Computed values

HSE06 gives ZnBeGeSiN4 (Pmc2_1) a magnetic moment per atom of 0.0 μ_B/atom.

r2SCAN predicts that the (102) surface plane of Nb3N (Pnma) has an E_surf of 2.4 J/m².

r2SCAN+rVV10 gives Ta14W13MoO76Te (R3) a magnetic moment per atom of 0.0 μ_B/atom.

DD-r2SCANH with spin-orbit coupling gives SrLa2TaS6Cl (P2_1) a calculated bandgap energy of 3.0 eV.